Computed values

According to r2SCAN, BaSrTi2O6 (space group I4mm) has a largest electrons' part of the Pockels coefficient of 1.95 pm/V.

According to r2SCAN+rVV10, monoclinic UO2(O2)·4H2O (space group C2/c, No. 15) has a rms displacement at 298 K (H, a) of 0.170 Å, a rms displacement at 298 K (H, b) of 0.213 Å and a rms displacement at 298 K (H, c) of 0.182 Å.

At the r2SCAN level, tetragonal YFeSi (space group P4/nmm, No. 129) shows a mean phonon frequency (Y) of 145 cm-1, a mean phonon frequency (Fe) of 180 cm-1 and a mean phonon frequency (Si) of 281 cm-1.

At the r2SCAN level, monoclinic ZnB2O4 (space group C2/c, No. 15) shows a highest phonon frequency of 1265 cm-1, a highest longitudinal phonon frequency at gamma of 1265 cm-1, a mean phonon frequency of 599 cm-1, a Debye temperature of the mean phonon frequency of 1150 K, a widest phonon gap of 0 cm-1 and a zero point energy of 111.5 meV/atom.

At the r2SCAN level, monoclinic Cu2GeS3 (space group Cc) (remark: without LO-TO splitting) shows a highest zone-center phonon of 398 cm-1.

At the r2SCAN+U level, tetragonal Ba2CoSbO6 (space group I4/mmm, No. 139) (at T = 300 K) shows a lattice thermal conductivity (a) of 4.3 W/(m K), a lattice thermal conductivity (b) of 4.3 W/(m K) and a lattice thermal conductivity (c) of 6.8 W/(m K).

At the r2SCAN+rVV10 level, monoclinic VS3 (space group P21/m, No. 11) (at T = 300 K) shows a frequency below which heat is carried (50%) of 77 cm-1 and a frequency below which heat is carried (90%) of 165 cm-1.

At the r2SCAN + SOC level, hole carriers in monoclinic Sn2OF5 (space group C2/m, No. 12) shows a Seebeck coefficient at 600 K (doping 1e+18 per cm³) of 765 μV/K, a Seebeck coefficient at 600 K (doping 1e+19 per cm³) of 567 μV/K, a Seebeck coefficient at 600 K (doping 1e+20 per cm³) of 368 μV/K and a Seebeck coefficient at 600 K (doping 1e+21 per cm³) of 167 μV/K.

At the r2SCAN level, CsAg(NO3)2 (space group C2/m) shows a highest polar longitudinal frequency of 1516 cm-1.

According to r2SCAN, reedmergnerite (NaSi3BO8) (at T = 600 K) has a lattice thermal conductivity (a) of 2.6 W/(m K), a lattice thermal conductivity (b) of 2.4 W/(m K) and a lattice thermal conductivity (c) of 2.3 W/(m K).

At the r2SCAN level, monoclinic MgV2O6 (space group C2/c, No. 15) (at T = 600 K) shows a frequency below which heat is carried (50%) of 115 cm-1 and a frequency below which heat is carried (90%) of 776 cm-1.

At the r2SCAN level, orthorhombic Ta2Pt3S8 (space group Pbam, No. 55) shows a mean longitudinal polar phonon of 17 meV.